First-principles data

Calculations on Ga3In2P2As3 (space group No. 44) (uniaxially strained by -3% along [001]) with CHGNet 0.3.0 (machine-learned potential) yield a strain-induced change in total energy of 1.463 meV/atom and a uniaxial stress (tension positive) of -0.607 GPa.
Calculations on Co2AlBi (space group P21) (+0.5% uniaxial strain along [010]) with GGA-PBE yield a strain-induced change in total energy of 0.150 meV/atom and a uniaxial stress (tension positive) of 0.628 GPa.
With HSE06 hybrid DFT, we obtain for AlGa2SbAs2 (space group P3m1) (+3% biaxial strain in the (10-10) plane) (remark: doubtful: it includes the strain energy of another functional's geometry) a strain-induced change in total energy of 22.17 meV/atom.
Calculations on Ba2LaNbO6 (space group C2/m) (+1.5% biaxial strain in the (010) plane) with r2SCAN meta-GGA yield a strain-induced change in total energy of 4.737 meV/atom and an average in-plane stress (σxx + σyy)/2 (tensile > 0) of 3.243 GPa.
With Stillinger-Weber (force field), we obtain for Zn2STe (space group No. 160) (uniaxially strained by +0.75% along [0001]) a strain-induced change in total energy of 0.406 meV/atom and a uniaxial stress (tension positive) of 0.710 GPa.
With rigid-ion Morse (force field), we obtain for tetragonal gamma-AlLiO2 (biaxially strained by +0.5% in the (001) plane) a strain-induced change in total energy of 0.168 meV/atom and an average in-plane stress (σxx + σyy)/2 (tensile > 0) of 0.540 GPa.
Calculations on NiPtFe6 (space group No. 123) (-1.5% strain along [100], no Poisson relaxation) with SevenNet-0 (machine-learned potential) yield a strain-induced change in total energy of 3.341 meV/atom and a uniaxial stress (tension positive) of -5.921 GPa.
With PBE+D3(BJ), we obtain for tetradymite-type Sb2SeTe2 (uniaxially strained by +1.5% along [11-20]) a strain-induced change in total energy of 1.171 meV/atom and a uniaxial stress (tension positive) of 0.849 GPa.